Calculated properties

Calculations on aluminum replacing zirconium next to chlorine replacing oxygen in monoclinic zirconium oxide [P2₁/c] (charge +1, spin 1/2, on the O site with 3 Zr at a mean 2.09 Å, about C1 symmetry, nucleus: Zr with 7 O at 2.01 to 2.41 Å, 2.17 Å from the atom with the most spin) with HSE06 (remark: this charge is never the stable one; the isotropic part is numerically unsure by about 3 MHz; the isotropic part lacks core polarization) yield an isotropic ⁹¹Zr hyperfine coupling a of 11.7 MHz.